TiZnGa [P63/mmc] was studied in PBEsol+DMFT, where its maximum long-time d-shell magnetic moment in the paramagnetic phase equals 0.121 μ_B, its largest instantaneous d-shell magnetic moment equals 1.698 μ_B and its mass enhancement factor equals 1.203.
orthorhombic ordered MnAl1.5Ga1.5 [C222, No. 21] was studied in GGA-PBEsol, where its average volume per atom equals 14 Å³ per atom.
Within MACE-MPA-0 (machine-learned potential), TiAu2 [I4/mmm] (+3.6% shear strain between [100] and [001]) is found to have a total energy per atom referenced to zero strain of 5.030 meV atom⁻¹ and a stress in shear of 2.598 GPa.
trigonal La2Au6Al [P-3m1, No. 164] was studied in r²SCAN, where its E_form equals -0.7 eV atom⁻¹.